DFT results

Crystal; Case; Functional; Remark; Result
interstitial O atom close to the interface between SiO2 and 4H-SiC(11-20); depth 7.4 Å in 4H-SiC (interface 2), coordination 1C+2Si for q = +2, 4Si for q = -2; DFT-HSE06; "one site in one model; one charge is only metastable; this method missed its lab check; includes rebonding"; "vertical +2 → +1 trap level referenced to the VBM of 4H-SiC 0.24 eV; Franck-Condon relaxation energy in charge state +1 after the vertical transition from +2 0.53 eV; configuration coordinate displacement ΔQ for the +2/+1 transition 13.9 amu^½ Å"
a Si vacancy near the interface of Al2O3 on 4H-SiC(0001); 5.9 Å into the 4H-SiC from interface 1, the Si face, (0001), of 4H-SiC against Al2O3, at a site bonded to 4 C; DFT-HSE06; "one site in one model; the defect moves or rebonds away from this site; this method missed its lab check; includes rebonding"; "vertical 0 → -1 trap level referenced to the VBM of 4H-SiC 2.87 eV; Franck-Condon relaxation energy in charge state -1 after the vertical transition from 0 0.80 eV; vertical -1 → 0 trap level referenced to the VBM of 4H-SiC 1.04 eV; Franck-Condon relaxation energy in charge state 0 after the vertical transition from -1 1.03 eV; configuration coordinate displacement ΔQ for the 0/-1 transition 9.3 amu^½ Å"